DFT results

1. Mg3In3Sn [P63/m], 119Sn Mössbauer spectrum: DFT-r2SCAN isomer shift (IS) at the Sn site relative to CaSnO₃ or SnO₂ 2.74 mm/s, Mössbauer quadrupole splitting of tin -0.68 mm/s, zz component of the Sn electric-field-gradient tensor in its principal axis system 8.15 ×10²¹ V/m², EFG asymmetry parameter η at the Sn site 0.00
2. RhCo₂Ti₃ [P4/mmm]: DFT-r2SCAN zz component of the Co electric-field-gradient tensor in its principal axis system 0.93 ×10²¹ V/m², EFG asymmetry parameter η at the Co site 0.00, absolute value of eQV_zz/h at the cobalt nucleus 9.44 MHz, highest ν_NQR(Co) 2.02 MHz, zz component of the Rh electric-field-gradient tensor in its principal axis system -2.92 ×10²¹ V/m², EFG asymmetry parameter η at the Rh site 0.00
3. NbRhSr₄O₈ [Cmmm]: r2SCAN shifted to the HSE06 gap direct absorption onset at α = 1 μm⁻¹ 4.15 eV, calculated onset energy in excess of the band gap E_g 0.89 eV, direct absorption onset at α = 10 μm⁻¹ 4.29 eV, optical absorption coefficient for vertical transitions at a wavelength of 589 nm 0.00 per μm, theoretical maximum power conversion efficiency of a 0.5 μm thick solar cell from direct absorption 0.0 %
4. C₂₆H₂₂CuN₄O₁₀ [P1̄]: r2SCAN+rVV10 bulk-to-shear modulus ratio 2.44, longitudinal sound velocity v_L 3.55 km s⁻¹, transverse elastic wave velocity v_t 1.83 km s⁻¹, average speed of sound 2.05 km s⁻¹, Debye characteristic temperature 286 K, κ_ph,min 0.88 W/m-K
5. Ru₆Li₂NaO₁₂ [P6̄]: DFT-HSE06 maximum absolute local magnetic moment on Ru (atomic-sphere integration) 0.93 Bohr magnetons
6. GaPdCoMn [F4̄3m]: DFT-r2SCAN unscreened plasma energy of the conduction electrons 5.92 eV, lowest plasmon frequency 14.56 eV, solar absorptivity of the opaque material 45 %, T_vis of a 10 nm film 23 %, ⟨ε_2^inter⟩ (800–2500 nm) 5.9
7. CuAgK₂Cl₆ [C2/m]: r2SCAN+U+rVV10 V/N 23.9 Å^3/atom
8. SrCa2LaTe4 [P2/m]: r2SCAN+rVV10 formation enthalpy -1.90 eV per atom